[DFT-r2SCAN] rocksalt LuN: rigidity modulus = 155 GPa, Young's modulus (Y) = 364 GPa
[G₀W₀@r²SCAN] ordered K0.5Na2.5P (space group Immm), start: r²SCAN: lowest direct r2SCAN+G0W0 bandgap = 0.73 eV, difference between the direct and fundamental band gaps (G0W0 from r2SCAN) = 0.00 eV
[r²SCAN+rVV10] Ag2PbHgSeS3 (space group Cm): density = 6.43 g/cm3, signed distance to the hull of all other phases (positive above) = 121 meV per atom, cohesive energy (E_coh) = 2.93 eV/atom, DOS at EF = 0.04 per eV per atom
[the study of a defect (r²SCAN, against HSE06's band edges, with one trapped carrier's self-interaction removed)] ordered Cd0.2Zn0.8Se0.8S0.2 (space group Imm2), substitutional antimony impurity at the sulfur site: ΔEf of the defect at midgap under optimal growth conditions for its formation = 1.45 eV
[DFT-r2SCAN] YRhSn (space group P-62m), (20-21) facet: surface energy = 1.29 J m-2
[r²SCAN+rVV10] BaSrInSbO6 (space group F-43m): rigidity modulus = 91 GPa, Young's modulus (Y) = 229 GPa
[r²SCAN+rVV10] NaCuTe (space group P4/nmm): ΔHf = -0.57 eV/atom
[DFT-r2SCAN] Mg7Ga (space group P-6m2), (0001) facet: r2SCAN molecular adsorption energy of H2 = -0.07 eV
[DFT-r2SCAN] Zr2Tc (space group Cmcm): density = 7.91 g/cm3, signed distance to the hull of all other phases (positive above) = -7 meV per atom, cohesive energy (E_coh) = 6.19 eV/atom, DOS at EF = 0.67 per eV per atom
[DFT-r2SCAN] Zr3AgN (space group Cmcm): minimum site-exchange energy of two unlike atoms = 2.89 eV
[DFT-r2SCAN] Sr6Ga7O16 (space group I-43d): rigidity modulus = 38 GPa, Young's modulus (Y) = 100 GPa
[DFT-r2SCAN] Ta4Tc (space group I4/m): elongation of the Wulff shape = 1, Wulff shape flatness = 1, area-averaged γ of the equilibrium crystal shape (ECS) = 2.923 J m-2, formation energy at a particle size of 5 nm = 0.139 eV/atom, sphericity of the equilibrium crystal shape = 0.96
[r²SCAN+rVV10] Co(ClO4)2 (space group R-3) (remark: the magnetic order is undecided): magnetic moment = 0.27 μB per atom
[DFT-r2SCAN] YTa3N6 (space group P21/m), interstitial H (remark: in a cell of 40 atoms, may include the filling of a band): Eb of one added H atom = -0.01 eV
[DD-RSH-CAM with spin-orbit coupling] ordered ZnSe0.8S0.2 (space group R3m): calculated smallest vertical gap relative to the band gap Eg, both from DD-RSH-CAM = 0.00 eV
[DFT-r2SCAN] Tc2Co3Al (space group Cmmm), no spin: ΔHf = 0.01 eV/atom